Calculated properties

Task: estimate the MACE-MPA-0 (machine-learned potential) result for Au1 Ni2 Pd2 (space group Pmmn, #59) ((2+2) SL).
Answer: mean atomic volume 14.3 Å3/atom

Q: What does DFT-r2SCAN give for Br1 Ce2 Cl1 Se2 (space group P$\bar{4}$m2, #115) ((1+1) SL)?
A: The electronic density of states near the Fermi level (within about 0.4 eV) is 0.974 states/eV per atom, the spin polarization near the Fermi level is 99.87 % and the maximum local spin moment is 0.989 μB.